Simulation summary

At the r²SCAN+rVV10 level, AgIr3La6 in P2_1/m shows a theoretical density of 8.49 g/cm³, an E_hull (compound itself excluded from the hull) of 18 meV per atom, an E_coh of 5.73 eV per atom and a N(E_F) of 0.62 per eV per atom.
According to r2SCAN meta-GGA, Al2OTi3 in P4_132 has a theoretical density of 4.35 g/cm³, an E_hull (compound itself excluded from the hull) of -48 meV per atom, an E_coh of 5.30 eV per atom and a N(E_F) of 0.37 per eV per atom.